crystal  space group  theory  result
trigonal TaTi2SiC4  P3m1, no. 156  r2SCAN+rVV10  formation energy -0.23 eV/atom
tetragonal YCuBC  P4/nmm, no. 129  PET-OMat-S (machine-learned potential)  lowest optical phonon at the zone centre (negative if imaginary) 124.9 cm⁻¹